With PBEsol ΔSCF on r2SCAN+rVV10 geometries, we obtain for an S atom (bonded to H and C, and to Hf of the surface) of intact adsorbed HexSH on amorphous HfO2 with 6.7 OH per nm² (coverage 0.84 per nm²) (remark: its lab check passed, but had no case like this; one small patch, and a learned potential made the glass) a core-level S 2p3/2 binding energy (from the vacuum level of the adsorbate-free surface, calibrated to one measured line) of 168.02 eV.

With hybrid DFT (HSE06), we obtain for a-InGaZnO (In:Ga:Zn = 3:2:1) with one O atom replaced by F (at an O site originally bonded to Ga at 1.97 Å, In at 2.12 Å, In at 2.19 Å, In at 2.22 Å) (remark: a learned potential made the glass; not checked against measurements; one site in one model) a transition level below conduction band (+1/-1) of -1.40 eV.

Calculations on HfCl4 on OCH3-functionalized α-cristobalite SiO2(101) (4.9 OCH3 per nm²) (coverage 0.61 per nm², intact) with ωB97M-V//r2SCAN+rVV10 (remark: not checked against measurements; distant slab atoms move, so it may depend on the cell's size) yield an adsorption energy (negative if bound) of -1.22 eV.

Calculations on an O atom (bonded to 1 Ga and 3 Zn; 3.39 Å from the defect) at interstitial H (charge -1; as H on metal; nearest metals Zn at 1.6 Å, Zn at 1.7 Å, Ga at 2.7 Å, In at 2.9 Å and In at 3.3 Å) in amorphous InGaZnO4 (cooled at 3 K/ps) with DFT (r2SCAN) (remark: not checked against measurements; a learned potential made the glass; usually not the lowest form at this charge; without the cell's charged background, about 0.2 eV higher per unit of positive charge; with the core hole its sign may differ) yield an initial-state O 1s binding-energy shift (relative to its element's mean in the defect-free film) of 0.23 eV and an initial-state O 1s binding-energy shift (relative to the same atom without the defect) of 0.02 eV.

With HSE06 on r2SCAN geometries, we obtain for vacancy-mediated migration of Ru in cubic tantalum carbide (TaC) (No. 225) (on C's site, paired with a vacancy of C) (remark: not checked against measurements; a hybrid on so coarse a k-mesh is unreliable in a metal; activation energies built on it missed their lab check) a migration barrier (in all three dimensions) of 2.85 eV.

Calculations on half-Heusler MgCuSb (r2SCAN structure) with HSE06 + Boltzmann transport with a constant relaxation time (remark: the same calculation in r2SCAN missed its lab check on Hall coefficients for a constant mean free path) yield an ordinary weak-field Hall coefficient at 295 K (negative if electron-like) of 6.70 ×10⁻¹⁰ m³/C.

With PBE0-D3(BJ), we obtain for the gas-phase reaction AlMe2(nBu) → AlHMe2 + C4H8 (C4H8: 1-butene) (remark: not checked against measurements) a reaction enthalpy at 298 K of 129.1 kJ/mol and a reaction entropy at 298 K and 1 bar of 173 J/(mol K).

Calculations on interstitial Fe in zinc-blende SiGe (F-43m) (an ordered alloy, charge 0, spin 1, about Td symmetry, nucleus: Si with 4 Ge at 2.40 Å, 8.2 Å from the atom with the most spin, mean of 24 alike) with hybrid DFT (HSE06) (remark: the isotropic part lacks core polarization) yield an isotropic ²⁹Si hyperfine coupling a of 1.02 MHz and an axial ²⁹Si hyperfine coupling b (A∥ = a + 2b) of -0.06 MHz.

Calculations on the protolytic elimination of HBr from TiBr4 + HI to form TiBr3I in the gas phase with CCSD(T)//ωB97X-D3(BJ) (remark: the same calculation in ωB97M-V missed its lab check on activation energies; its basis overbinds saddles with such heavy atoms, so the barrier is probably too low) yield an activation enthalpy at 298 K (from separated reactants, singlet path) of 63.0 kJ/mol.

Calculations on the gas-phase ligand exchange Ni(CH2CHCH2)Cp + SiH2Cl2 → NiCpCl + SiH2ClCH2CHCH2 with PBE0-D3(BJ)//ωB97X-D3(BJ) (remark: not checked against measurements; spin-contaminated; part of the path wasn't followed, so the barrier may be higher) yield an activation enthalpy at 298 K (from separated reactants, singlet path) of 91.4 kJ/mol.

With r2SCAN with half a core hole, we obtain for an O atom (neighbours Zn at 1.93 Å (which has 4 O), Zn at 1.94 Å (4 O), Zn at 1.97 Å (4 O), Zn at 1.97 Å (4 O); 2.82 Å from the defect) at an O vacancy (charge 0; the missing O was bonded to 1 In and 3 Zn; nearest metals Zn at 1.7 Å, In at 1.9 Å, Zn at 2.1 Å, Zn at 2.4 Å and Zn at 3.2 Å) in amorphous In-Zn oxide (In:Zn = 1:3) (remark: such values missed their lab check; a learned potential made the glass; it may ionize in a larger cell) a shift of the onset of the O K-edge absorption (relative to the same atom without the defect) of -0.36 eV and a shift of the centroid of the O K-edge absorption (relative to the same atom without the defect) of -0.02 eV.

With DFT (r2SCAN), we obtain for polar Pca2₁ Hf0.5Zr0.5O2 containing La on 6.25% of cation sites together with compensating O-site vacancies on 1.56% of O sites ((001) film at 0% biaxial strain, one quasi-random Hf15Zr15La2O63 cell, single domain, axis 1 the long one and 3 along the polarization as counted from fluorite) (remark: not checked against measurements) a piezoelectric constant e33 of -1.39 C/m², a piezoelectric constant e31 of -1.86 C/m², a piezoelectric constant e32 of -1.71 C/m², a piezoelectric constant e15 of -0.39 C/m² and a piezoelectric constant e24 of 0.61 C/m².

Calculations on the face-centred cubic Rh(111) contact with a 11-atomic-layer rocksalt-structure TiN(111) interlayer, N-terminated (listed from the bottom up, matched at 9:7:9 surface cells, strained by up to 1.2%, each crystal's close-packed rows turned from the last one's by 19° then 19°, the two leads twinned) with PBEsol + Landauer transport (remark: the same calculation in r2SCAN missed its lab check on sharp joins of pure metals; an idealized interface) yield a specific resistance of 2.10 fΩ m², a mean electron reflection probability of 82.1 % and a Landauer conductance per area of 0.3905 ×10¹⁵ S/m².

Calculations on the gas-phase ion-pair formation e⁻ + MgCl(NH2) → Mg(NH2)⁺ + Cl⁻ + e⁻ with B2GP-PLYP-D3(BJ)//ωB97X-D3(BJ) (remark: not checked against measurements) yield a thermochemical threshold energy at 0 K of 8.40 eV.

With LAK + Landauer transport, we obtain for P substituting for Ni at the Σ9 (221)[1-10] symmetric tilt grain boundary in CsCl-type NiAl (4.06 solute atoms per nm²) (remark: the same calculation in r2SCAN missed its lab check on pure metals' clean boundaries; a lower structure may exist; may not be converged) a specific resistance added to the clean boundary's of 0.15 fΩ m², a specific resistance of 1.32 fΩ m², a mean electron reflection probability of 58.4 % and a Landauer conductance per area of 0.4406 ×10¹⁵ S/m².

With r2SCAN-D4//ωB97X-D3(BJ), we obtain for the dissociation of MoF5Cl into MoF5 and Cl in the gas phase (remark: not checked against measurements) a bond dissociation energy at 0 K of 2.53 eV.